Calculated properties

## ordered In0.4Ga0.6P0.2As0.8 in #44, (100) surface, 8.2 Å film
HSE06 results
ionization potential: 5.40 eV

## PbSnO3 in R-3, (11-20) surface, 8.2 Å film
HSE06 results
ionization potential: 6.96 eV

## ReWS4, sheet
HISS+SOC results
ionization potential: 6.39 eV

## Li3AlGa2O6 in Cm, (010) surface, 9.2 Å film
PBEsol results
ionization potential: 6.08 eV

## RbBrF6 in #166, (11-20) surface, 3.9 Å film
r²SCAN results
ionization potential: 8.44 eV

## HfTe5, sheet
PBEsol results
ionization potential: 4.69 eV

## Sn2Pb2MgSe5 in #44, (010) surface, 12.0 Å film
PBEsol results
ionization potential: 4.11 eV

## Ga2Te5 in #87, (101) surface, 10.3 Å film
rSCAN results
ionization potential: 5.47 eV

## Ag2CdSiS3Se in Cm, (010) surface, 3.9 Å film
PBEsol results
ionization potential: 5.64 eV

## ZrZn2F8 in #12, (001) surface, 4.3 Å film
HSE06 results
ionization potential: 9.87 eV

## SrBaSbI in #160, (11-20) surface, 4.9 Å film
LDA results
ionization potential: 3.36 eV

## BeSe, sheet
r²SCAN+D3(BJ) results
ionization potential: 6.03 eV